Computed values

Task: estimate the r²SCAN+U result for copper cobalt iridium oxide (CuCoIrO$_6$) (space group P31c).
Answer: volumetric mass density 7.73 g cm⁻³ and E$_{form}$ (SOC) -0.813 eV atom⁻¹

Q: What does r2SCAN give for AgZr$_2$(PO$_4$)$_3$ (space group R-3c)?
A: The volumetric mass density is 3.68 g cm⁻³.

Task: estimate the r²SCAN+rVV10 result for Sr$_2$SiSe$_2$S$_2$ (space group P2$_1$/m).
Answer: volumetric mass density 3.88 g cm⁻³

Task: estimate the r2SCAN result for Y3FeIn3Ge2 (space group P-62m).
Answer: volumetric mass density 6.83 g cm⁻³